DFT-r2SCAN gives an O vacancy near the interface of amorphous HfO2 on amorphous Al2O3 (5.2 Å into the amorphous HfO2 from interface 2, at a site bonded to 4 Hf) (remark: one site in one model; the glass itself may hold the carrier; the same calculation in HSE06 missed its lab check) a (0/-1) charge transition level above the VBM of amorphous HfO₂ of 4.02 eV.

DFT-HSE06 predicts that oxygen interstitial near the heterointerface of an amorphous HfO₂ film on amorphous In₃GaZn₂O₈ (1.8 Å into the amorphous In3GaZn2O8 from interface 1, bonded to 1 Hf + 1 In + 1 O at charge +2, bonded to 2 Hf + 1 Zn at charge -2) (remark: one site in one model; the glass itself may hold the carrier; its depth differs with its charge; this method missed its lab check) has a (0/-2) charge transition level above the VBM of amorphous HfO₂ of 1.97 eV and a trap level (0/-2) below EC of a-HfO₂ of 3.59 eV.

DFT-r2SCAN gives hydrogen interstitial near the heterointerface of an amorphous HfO₂ film on amorphous SiO₂ (2.1 Å inside a-SiO₂ from interface 1, coordinated by 1 O (q = +1) or by 1 Hf and 1 Si (q = -1)) (remark: one site in one model; not converged with the cell's size; its depth differs with its charge; the same calculation in HSE06 missed its lab check) a (+1/-1) charge transition level above the VBM of amorphous HfO₂ of 2.93 eV.